Calculated properties

| Formula | Space group | Method | Result |
|---|---|---|---|
| intermetallic CaHfNbIr2 | #119 | DFT (r2SCAN) | avg. Bader charge (Ca) 1.41 e; avg. Bader charge (Hf) 1.53 e; avg. Bader charge (Nb) 1.10 e; avg. Bader charge (Ir) -2.03 e |
| Sr3ScCrO6 (strontium scandium chromium oxide) | #167 | r²SCAN+U | avg. Bader charge (Sr) 1.58 e; avg. Bader charge (Sc) 2.00 e; avg. Bader charge (Cr) 1.77 e; avg. Bader charge (O) -1.42 e |
| Na2MnHf2Se6 (sodium manganese hafnium selenide) | #12 | r²SCAN+rVV10 | avg. Bader charge (Na) 0.86 e; avg. Bader charge (Mn) 1.20 e; avg. Bader charge (Hf) 2.13 e; avg. Bader charge (Se) -1.20 e |
| La5Cu2Ga5 | C2/m | DFT (r2SCAN) | avg. Bader charge (La) 1.30 e; avg. Bader charge (Cu) -0.70 e; avg. Bader charge (Ga) -1.02 e |
| RaUS3 (radium uranium sulfide) | #62 | r²SCAN+rVV10 | avg. Bader charge (Ra) 1.57 e; avg. Bader charge (U) 2.12 e; avg. Bader charge (S) -1.23 e |
| CeEuP2 (cerium europium phosphide) | #166 | r²SCAN+rVV10 | avg. Bader charge (Ce) 1.71 e; avg. Bader charge (Eu) 1.49 e; avg. Bader charge (P) -1.60 e |
| K2Th2SnTe6 (potassium thorium tin telluride) | #12 | r²SCAN+rVV10 | avg. Bader charge (K) 0.80 e; avg. Bader charge (Th) 2.05 e; avg. Bader charge (Sn) 0.77 e; avg. Bader charge (Te) -1.08 e |
| Sc2CuAu2ZnAl2 | P-4m2 | DFT (r2SCAN) | avg. Bader charge (Sc) 1.56 e; avg. Bader charge (Cu) -0.71 e; avg. Bader charge (Au) -2.09 e; avg. Bader charge (Zn) -0.56 e; avg. Bader charge (Al) 1.16 e |
| LiCo(SO4)(OH) | #14 | r²SCAN+U | avg. Bader charge (Li) 0.91 e; avg. Bader charge (Co) 1.46 e; avg. Bader charge (H) 0.60 e; avg. Bader charge (S) 4.09 e; avg. Bader charge (O) -1.41 e |
| LaYbOs2Si2 (lanthanum ytterbium osmium silicide) | #99 | DFT (r2SCAN) | avg. Bader charge (La) 1.33 e; avg. Bader charge (Yb) 1.31 e; avg. Bader charge (Os) -1.44 e; avg. Bader charge (Si) 0.12 e |
| intermetallic Ir2VGa | #123 | DFT (r2SCAN) | avg. Bader charge (Ir) -1.03 e; avg. Bader charge (V) 1.28 e; avg. Bader charge (Ga) 0.77 e |
| CeAl2CmO6 | #44 | r²SCAN+U | avg. Bader charge (Ce) 2.13 e; avg. Bader charge (Al) 2.59 e; mean net Bader charge per curium atom 2.12 e; avg. Bader charge (O) -1.57 e |